Simulation summary

crystal	symmetry	method	volume [Å³/atom]
RhCuAl4	I422	PET-OMAD-S (machine-learned potential)	14.8
SnGeSi2O8	C2	rigid-ion Morse (force field)	19.5
ordered NiGe$_{0.25}$Si$_{0.75}$	R3	PBE	12.0
SnTiO3	R-3	PET-OMat-S (machine-learned potential)	15.8